Computed values

BC2P (I-42d) was studied in hybrid DFT (HSE06), where its theoretical minimum direct band gap equals 2.43 eV.
Within hybrid DFT (HSE06), monoclinic Hf2O5H2 (No. 11) is found to have an average volume per atom of 10.2 A^3/atom.
monoclinic MnCu3K3F12 (No. 15) was studied in DFT (r2SCAN), where its largest altermagnetic band splitting equals 0.24 eV, its average altermagnetic (AM) splitting of opposite-spin bands equals 0.066 eV and its energy of the lowest non-altermagnetic order relative to the lowest altermagnetic order equals 10.4 meV per magnetic atom.
monoclinic Al3Cr4Lu2C3 (No. 12) was studied in DFT (r2SCAN), where its E_f equals -0.38 eV/atom.